{"compound": "low-density a-InGaZnO₄ model with ρ = 5.53 g·cm⁻³", "system": "H atom (neighbours In at 1.78 Å (which has 3 O); nearest O at 2.73 and 2.77 Å) at an O vacancy with one H 2.6 Å away (charge 0; as H on metal; the missing O was bonded to 4 In; the metals nearest to the vacant site are In at 2.1 Å, In at 2.2 Å, In at 2.6 Å, In at 2.7 Å and Ga at 3.6 Å)", "method": "r2SCAN meta-GGA", "remark": "not checked against measurements; a learned potential made the glass; this form is never the stable one in HSE06", "¹H a_iso [MHz]": 70.2, "smallest-magnitude principal value of the ¹H hyperfine tensor [MHz]": 68.8, "intermediate-magnitude principal value of the ¹H hyperfine tensor [MHz]": 69.7, "principal ¹H hyperfine coupling constant of greatest magnitude [MHz]": 72.1}
{"compound": "bare α-Al2O3(0001)", "system": "Cl atom (in BCl2; bonded to B, and to Al of the surface) of the adsorbed product of the step BCl3 → BCl2* + Cl*, coverage 0.73 per nm²", "method": "r²SCAN ΔSCF on r²SCAN+rVV10 geometries", "remark": "not checked against measurements; the product may have lower forms", "Cl 2p3/2 binding energy shift relative to Cl bonded to B in gas-phase BCl₃ [eV]": 0.13, "initial-state component of the Cl 2p3/2 binding energy shift with respect to Cl bound to B in gaseous BCl₃ [eV]": 1.27, "core-hole screening part of the Cl 2p3/2 CLS relative to Cl bonded to B in an isolated BCl₃ molecule [eV]": -1.14}
{"compound": "a free-standing (001) film of 6 cation layers cut from polar orthorhombic (Pca21) HfO2", "system": "polar axis c, 1×2 cell, with 2 × (OH⁻ added on the positive face and H⁺ added on the negative face), doped with 1 N for O and 1 F for O per 52 Å² cell, dopants in the outermost cation layer at the polarization's positive face", "method": "r²SCAN+rVV10", "remark": "this method missed its lab check; includes a lasting rearrangement of the host", "segregation energy E_seg relative to the slab center (negative = favorable) [eV per N]": -1.656}
{"compound": "Ge(111), with one Cl on each top Ge atom, after adsorbing 2.4 O per nm²", "system": "reaction H2O(g) → O(surface) + H2(g), 1.25 nm² cell", "method": "rev-vdW-DF2//r²SCAN+rVV10", "remark": "r2SCAN+rVV10 missed its lab check on metals; a rebuilt layer, which a real surface needn't reach", "coverage-averaged reaction energy, 0 → this coverage [eV]": 0.59}
{"compound": "bixbyite In₂O₃", "space_group": "Ia-3, No. 206", "system": "silver atom occupying an indium lattice site, charge +1, spin 1/2, on the In site with 6 O at a mean 2.18 Å, about Ci symmetry, nucleus: O with 3 In at 2.14 to 2.20 Å and 1 Ag at 2.24 Å, 2.24 Å from the atom with the most spin, mean of 2 alike", "method": "DD-PBE0 on HSE06 geometries", "isotropic ¹⁷O HFCC [MHz]": -55.3, "electron–nuclear dipolar coupling constant T for ¹⁷O (A∥ = A_iso + 2T) [MHz]": -41.4, "¹⁷O CQ [MHz]": -3.64, "Voronoi spin population of the atom [electrons]": 0.257}
{"compound": "the aqueous cleavage of the Si-O bond of SiF3-OAl(OH)2(H2O) (a cluster model of a silicate of Al) by HF with H3O⁺", "system": "3 further explicit waters, etchant at 1 mol/L, its parts already together, associative path", "method": "r²SCAN-D4/SMD//B3LYP-D4", "remark": "this method missed its lab check; includes the metal's uptake of water; the metal may hold too few waters; forms with a further bridge, which can be much lower, were left out", "relative Gibbs energy of intermediate 3 (adduct, 25 °C, separated reactants = 0) [kJ/mol]": -65.2, "ΔG‡ of TS4 measured from the separated reactants at 25 °C (step with 2 H transfers) [kJ/mol]": -64.6, "Gibbs free energy of the fourth intermediate (adduct) relative to the separated reactants at 25 °C [kJ/mol]": -76.7, "Gibbs energy at 25 °C of the fifth transition state, in which the silicon–oxygen bond breaks, measured from the separate reactants [kJ/mol]": -26.5, "relative free energy of the product complex (PC) at 25 °C, with the sum of the isolated reactants set to zero [kJ/mol]": -47.8}
{"compound": "HfZrO₄", "space_group": "Pc, No. 7", "system": "carbon atom occupying an oxygen lattice site paired with a tungsten atom occupying a hafnium lattice site, polar o-phase, (001) planes stacked Hf/Zr/Hf/Zr, q = 0, O site with 2 × d(Hf–O) of 2.04–2.13 Å and 1 × d(Zr–O) of 2.17 Å", "method": "r2SCAN meta-GGA", "remark": "such values missed their lab check", "initial-state O 1s core-level shift ΔEB with respect to the perfect crystal for the atom at 2.2 Å from the defect centre [eV]": 0.24, "initial-state O 1s core-level shift ΔEB with respect to the perfect crystal for the atom at 2.3 Å from the defect centre [eV]": 0.49, "initial-state O 1s core-level shift ΔEB with respect to the perfect crystal for the atom at 2.4 Å from the defect centre [eV]": 0.04, "initial-state O 1s core-level shift ΔEB with respect to the perfect crystal for the atom at 2.5 Å from the defect centre [eV]": 0.26, "initial-state O 1s core-level shift ΔEB with respect to the perfect crystal for the atom at 2.6 Å from the defect centre [eV]": 0.28, "initial-state O 1s core-level shift ΔEB with respect to the perfect crystal for the atom at 3.0 Å from the defect centre [eV]": -0.06}
{"compound": "O diffusion in bulk hcp Ti", "method": "RPBE", "remark": "the same calculation in r2SCAN missed its lab check", "diffusion activation energy Q, including any defect formation [eV]": 1.93}
{"compound": "gaseous VCl3(NHMe)", "system": "name: trichloro(methylamido)vanadium", "method": "binary-encounter-Bethe (BEB) theory on G0W0 levels//ωB97X-D3(BJ)", "remark": "not checked against measurements", "total cross section for ionization by electron impact at 10 eV [Å²]": 0.0224, "total cross section for ionization by electron impact at 12 eV [Å²]": 0.361, "total cross section for ionization by electron impact at 15 eV [Å²]": 2.77, "total cross section for ionization by electron impact at 20 eV [Å²]": 7.25, "total cross section for ionization by electron impact at 30 eV [Å²]": 13.3, "total cross section for ionization by electron impact at 50 eV [Å²]": 18.2}
{"compound": "MgO", "system": "gallium atom occupying a magnesium lattice site, charge 0, spin 1/2, about Oh symmetry, nucleus: Mg with 6 O at 2.06 to 2.11 Å, 4.24 Å from the atom with the most spin, mean of 6 alike", "method": "DD-PBE0 on HSE06 geometries", "remark": "this charge is never the stable one", "CQ(²⁵Mg) [MHz]": -2.20, "Voronoi spin population of the atom [electrons]": 0.009}
{"compound": "amorphous In-Ga-Zn oxide (In:Ga:Zn = 2:3:1)", "system": "O atom (neighbours Ga at 1.94 Å (which has 5 O), Zn at 1.99 Å (4 O), In at 2.15 Å (6 O)), defect-free, quenched sample 5, 1 eV broadening, energy scale calibrated to ZnO's measured peak", "method": "r²SCAN with half a core hole", "remark": "such values missed their lab check; a learned potential made the glass", "photon energy of the 5th of 5 absorption maxima at the oxygen K edge [eV]": 547.4}
{"compound": "amorphous In-Zn oxide (In:Zn = 1:1)", "system": "Zn atom (bonded to 4 O; to 5 O without the defect; 2.21 Å from the defect) at an O vacancy (charge +2; the missing O was bonded to 3 In and 1 Zn; nearest metals In at 2.0 Å, Zn at 2.2 Å, In at 2.4 Å, In at 2.5 Å and In at 3.5 Å)", "method": "HSE06 on r²SCAN geometries", "remark": "such values missed their lab check; a learned potential made the glass", "electric quadrupole interaction constant C_Q(⁶⁷Zn) [MHz]": 21.1}
{"compound": "gas-phase formation of RuO(NH₂)₂F₂ and HF from RuO(NH₂)F₃ and NH₃ by protonolysis", "method": "ωB97M-V//ωB97X-D3(BJ)", "remark": "this method missed its lab check on activation energies", "enthalpy barrier at 298 K with respect to the free reactants on the singlet potential energy surface [kJ/mol]": -23.6}
{"compound": "interstitial H in non-crystalline SnO₂", "system": "mean over 3 sites having 2 Sn around them, EF set at the CBM, ½H₂ as reference", "method": "HSE06 hybrid DFT", "remark": "a learned potential made the glass; not checked against measurements", "energy of formation at charge -1, taking only the hydride form for charge -1 [eV]": 1.47}
{"compound": "metal-ferroelectric-metal stack of (111)-oriented Pca2_1 Hf₀.₅Zr₀.₅O₂ and Pt(111) electrodes at zero bias", "system": "6 cation planes thick, ordered alloy, fcc Pt strained to fit the film, abrupt single-domain model, polarization counted from cubic fluorite, with 1/2 O removed and 1/2 N added for each outermost cation at its top interface, polarized away from the top interface", "method": "PBEsol on r²SCAN+rVV10 geometries", "remark": "not checked against measurements", "out-of-plane electric field in the film (negative when opposite to the polarization) [MV/cm]": 1.5}
{"compound": "C_O with added H near the a-Al₂O₃/a-InGaZn₄O₇ interface", "system": "a-InGaZn₄O₇ side of interface 1, d = 1.9 Å", "method": "r2SCAN meta-GGA", "remark": "one site in one model; includes a wider rearrangement of the stack; an unsure charge correction; the passivant doesn't stay bonded at the defect; not checked against measurements", "H binding energy with EF at the valence band edge of a-InGaZn₄O₇ (free-atom reference, positive = bound) [eV]": 3.67, "energy gain on capture of a free H atom (positive if bound), Fermi level at the centre of the a-InGaZn₄O₇ gap [eV]": 3.01, "binding energy of H relative to a free H atom (positive if bound), Fermi level at the CBM of amorphous InGaZn₄O₇ [eV]": 2.35}
{"compound": "gaseous AlCl2(NC4H8)", "system": "name: dichloro(pyrrolidino)aluminium", "method": "G0W0@ωB97X-D3(BJ)//ωB97X-D3(BJ)", "ionisation energy of occupied level 1, counted from the highest, degenerate levels grouped [eV]": 9.1}
{"compound": "a shorted capacitor of wurtzite Al0.67Sc0.33N (0001) between Ru(0001) electrodes", "system": "8 cation planes thick, ordered alloy with zigzag chains of the rarer cation, hcp Ru strained to fit the film, abrupt single-domain model, with 1 N added for each outermost cation at its top interface, polarized toward the top interface, planes counted from the interface that the polarization points away from", "method": "r²SCAN+rVV10", "remark": "not checked against measurements", "out-of-plane polar cation–anion displacement in cation layer 1 [Å]": 0.51, "out-of-plane polar cation–anion displacement in cation layer 2 [Å]": 0.51, "out-of-plane polar cation–anion displacement in cation layer 3 [Å]": 0.52, "out-of-plane polar cation–anion displacement in cation layer 4 [Å]": 0.52, "out-of-plane polar cation–anion displacement in cation layer 5 [Å]": 0.52, "out-of-plane polar cation–anion displacement in cation layer 6 [Å]": 0.52}
{"compound": "amorphous In-Ga-Zn-O (In:Ga:Zn = 3:2:1)", "system": "In atom (bonded to 5 O; 3.67 Å from the defect) at an O vacancy (charge 0; the missing O was bonded to 3 In and 1 Zn; nearest metals In at 1.9 Å, Zn at 1.9 Å, In at 2.1 Å, In at 3.2 Å and Zn at 3.5 Å)", "method": "r2SCAN meta-GGA", "remark": "such values missed their lab check, which had only other elements; a learned potential made the glass; it may ionize in a larger cell", "¹¹⁵In nuclear quadrupole coupling constant (C_Q) [MHz]": -107, "ηQ": 0.63}
{"compound": "gas-phase dissociative electron attachment e⁻ + YPhCl2 → YPhCl + Cl⁻", "method": "ωB97M-V//ωB97X-D3(BJ)", "remark": "not checked against measurements", "minimum energy thermochemically required for the reaction at 0 K [eV]": 1.82}
{"compound": "wz-Al₀.₇₅Sc₀.₂₅N with Hf and compensating vacancies on 6.25% and 2.08% of the cation lattice sites, respectively", "system": "biaxially strained (+2%) (0001) film, single Al₃₂Sc₁₂Hf₃N₄₈ SQS, coherent polarization reversal through the layered hexagonal phase", "method": "r²SCAN+rVV10", "remark": "this method missed its lab check; real films switch at far lower fields", "ideal coercive field from the steepest point of the switching energy profile, forward [MV/cm]": 12.6, "intrinsic Ec from the steepest slope of the path (backward) [MV/cm]": 11.8}
{"compound": "layer of atomic F on the Si-terminated C49-TiSi2(021) surface", "system": "axes a < c < b, 9.8 F atoms/nm²", "method": "rev-vdW-DF2", "remark": "this method missed its lab check on pure metals; the real surface would probably be partly covered by its own adatoms", "mean adsorption energy per F atom, F taken from gaseous HF minus ½ H₂, negative if exothermic [eV]": -1.35}
{"compound": "monoclinic ZrO₂", "system": "calcium atom occupying a zirconium lattice site paired with a silicon atom occupying a zirconium lattice site, charge -1, spin 1/2, about C1 symmetry, nucleus: O with 1 Si at 1.69 Å, 1 Zr at 2.16 Å and 1 Ca at 2.61 Å, 2.13 Å from the atom with the most spin", "method": "PBEsol on HSE06 geometries", "remark": "this charge is never the stable one", "isotropic ¹⁷O HFCC [MHz]": -54.0, "electron–nuclear dipolar coupling constant T for ¹⁷O (A∥ = A_iso + 2T) [MHz]": -52.3, "¹⁷O CQ [MHz]": 5.65, "Voronoi spin population of the atom [electrons]": 0.329}
{"compound": "the reaction N2H4* + Cl* → NH2NH* + HCl* on Mo(110) precovered with 5.3 Cl per nm²", "system": "1.12 nm² cell", "method": "r²SCAN+rVV10//rev-vdW-DF2", "remark": "not checked against measurements; the layer rearranges into a higher form than its reference, and a lower one may exist; an adsorbed state may be short-lived", "reaction energy E_rxn, non-interacting separate adsorbates [eV]": 1.14}